Simulation summary

Crystal  Case  Functional  Remark  Atoms-in-molecules (AIM) charge on that oxygen atom [e]
interstitial O in amorphous Ga-Zn-O with an Ga/Zn atomic ratio of 1/1  charge -1, with O bonded to Ga at 1.83 Å, Ga at 1.94 Å  DFT-r2SCAN  a learned potential made the glass; a lower form of another sort isn't counted; the holes would rather be in the valence band  -1.03